First-principles data

We ran r2SCAN meta-GGA on Pt4Ta [I4/m] and found that its G is 95 GPa and its modulus of elasticity is 255 GPa. We ran r2SCAN meta-GGA on IrMnSi2 [Fm-3m] and found that its G is 111 GPa and its modulus of elasticity is 292 GPa. When BiClF2In2O3 [Pbcm] is calculated with r2SCAN+rVV10, the G is 39 GPa and the modulus of elasticity is 100 GPa. When LaOPZn [P4/nmm] is calculated with r2SCAN+rVV10, the G is 48 GPa and the modulus of elasticity is 121 GPa. We ran r2SCAN meta-GGA on BaSrSc6Ti2Os6Sb2 [Pmm2] and found that its G is 47 GPa and its modulus of elasticity is 116 GPa. We ran r2SCAN meta-GGA on AlCuLi [P3m1] and found that its G is 58 GPa. We ran r2SCAN meta-GGA on S3ScSm [Pnma] and found that its G is 39 GPa and its modulus of elasticity is 102 GPa. We ran r2SCAN meta-GGA on CuInHfSe3 [Cmcm] and found that its G is 23 GPa and its modulus of elasticity is 57 GPa. When Ga2HgMg3Pt6 [P4/mmm] is calculated with r2SCAN meta-GGA, the G is 64 GPa and the modulus of elasticity is 169 GPa. We ran DFT (PBEsol) on Cu24Li5PtZr6 [P-4m2] and found that its G is 59 GPa and its modulus of elasticity is 154 GPa. When CuGa3O5 [C2/m] is calculated with r2SCAN+U+rVV10, the G is 69 GPa and the modulus of elasticity is 183 GPa. We ran r2SCAN meta-GGA on Cs2GeS4Zn [C2] and found that its G is 8 GPa and its modulus of elasticity is 20 GPa. When Al6F27RbSi2 [P-6m2] is calculated with r2SCAN meta-GGA, the G is 23 GPa and the modulus of elasticity is 58 GPa. We ran r2SCAN meta-GGA on Co2Mn4O11 [P-1] and found that its G is 140 GPa and its modulus of elasticity is 348 GPa. We ran r2SCAN+rVV10 on AlSbI4Br2 [P-1] and found that its G is 4 GPa and its modulus of elasticity is 12 GPa. We ran r2SCAN meta-GGA on BFePt [Cmcm] and found that its G is 76 GPa and its modulus of elasticity is 205 GPa. When AlBO4Rb2 [F-43m] is calculated with r2SCAN meta-GGA, the G is 72 GPa and the modulus of elasticity is 182 GPa. We ran r2SCAN+rVV10 on AlBeCuHgTe4 [P222_1] and found that its G is 25 GPa and its modulus of elasticity is 64 GPa. We ran r2SCAN meta-GGA on Au12Cu3Pt4 [P6_3/m] and found that its G is 27 GPa and its modulus of elasticity is 78 GPa. When BaCa2O7Ru2 [Cmc2_1] is calculated with r2SCAN meta-GGA, the G is 67 GPa and the modulus of elasticity is 177 GPa. We ran r2SCAN meta-GGA on AgBa4F4LiNa2Te4 [P222] and found that its G is 20 GPa and its modulus of elasticity is 51 GPa. When ScFeGe2 [Pbam] is calculated with r2SCAN meta-GGA, the G is 74 GPa and the modulus of elasticity is 180 GPa. We ran DFT-LDA on Hf5N10Y4 [P2/m] and found that its G is 130 GPa and its modulus of elasticity is 323 GPa. When LaAlSi2 [P-3m1] is calculated with r2SCAN meta-GGA, the G is 41 GPa and the modulus of elasticity is 106 GPa. When HfK2N6Zr3 [Amm2] is calculated with r2SCAN meta-GGA, the G is 60 GPa and the modulus of elasticity is 158 GPa. We ran r2SCAN+rVV10 on Ca2F6Pb [I4/mmm] and found that its G is 36 GPa and its modulus of elasticity is 95 GPa. We ran r2SCAN meta-GGA on AsGaO10Y4 [Cc] and found that its G is 48 GPa and its modulus of elasticity is 120 GPa. We ran r2SCAN+U on K3Mo2O8 [C2/c] and found that its G is 11 GPa and its modulus of elasticity is 30 GPa. We ran r2SCAN meta-GGA on CaO8P2Th [Pc] and found that its G is 57 GPa and its modulus of elasticity is 145 GPa. We ran r2SCAN+D4 on Bi4Sb2Te3 [P-3m1] and found that its G is 20 GPa and its modulus of elasticity is 50 GPa. When CrMgPt4 [P4/mmm] is calculated with r2SCAN meta-GGA, the G is 85 GPa and the modulus of elasticity is 224 GPa. When Sc2ZrTa2C4 [R-3m] is calculated with r2SCAN meta-GGA, the G is 111 GPa and the modulus of elasticity is 276 GPa.